{"formula": "Ta2Fe5SiB2", "sg": "P4/mbm", "xc": "r²SCAN", "mean Bader charge on tantalum atoms [e]": 1.36, "mean Bader charge on iron atoms [e]": -0.28, "mean Bader charge on silicon atoms [e]": 0.13, "mean Bader charge on boron atoms [e]": -0.74}
{"formula": "orthorhombic Mg2Zn5Ga3", "sg": "Ibam", "xc": "r²SCAN", "mean Bader charge on magnesium atoms [e]": 1.57, "mean Bader charge on zinc atoms [e]": -0.26, "mean Bader charge on gallium atoms [e]": -0.61}
{"formula": "rhombohedral LaMgAu4Sn2", "sg": "R-3m", "xc": "r²SCAN", "mean Bader charge on lanthanum atoms [e]": 1.63, "mean Bader charge on magnesium atoms [e]": 1.64, "mean Bader charge on gold atoms [e]": -1.02, "mean Bader charge on tin atoms [e]": 0.41}
{"formula": "trigonal CeHICl", "sg": "P-3m1", "xc": "r²SCAN+rVV10", "mean Bader charge on cerium atoms [e]": 1.88, "mean Bader charge on hydrogen atoms [e]": -0.59, "mean Bader charge on iodine atoms [e]": -0.57, "mean Bader charge on chlorine atoms [e]": -0.71}
{"formula": "hexagonal Hf6RhAl2", "sg": "P-62m", "xc": "r²SCAN", "mean Bader charge on hafnium atoms [e]": 0.84, "mean Bader charge on rhodium atoms [e]": -2.36, "mean Bader charge on aluminum atoms [e]": -1.33}
{"formula": "C12H24Ca2CoN6O24", "sg": "P-1", "xc": "r²SCAN+U+rVV10", "mean Bader charge on calcium atoms [e]": 1.66, "mean Bader charge on cobalt atoms [e]": 1.44, "mean Bader charge on carbon atoms [e]": 0.98, "mean Bader charge on oxygen atoms [e]": -1.10, "mean Bader charge on nitrogen atoms [e]": -0.57, "mean Bader charge on hydrogen atoms [e]": 0.55}
{"formula": "tetragonal lanthanum vanadate", "sg": "I41/a", "xc": "r²SCAN", "mean Bader charge on lanthanum atoms [e]": 2.28, "mean Bader charge on vanadium atoms [e]": 2.29, "mean Bader charge on oxygen atoms [e]": -1.14}
{"formula": "rhombohedral SnTa3(PO4)6", "sg": "R3", "xc": "r²SCAN", "mean Bader charge on tin atoms [e]": 2.80, "mean Bader charge on tantalum atoms [e]": 3.05, "mean Bader charge on phosphorus atoms [e]": 3.93, "mean Bader charge on oxygen atoms [e]": -1.48}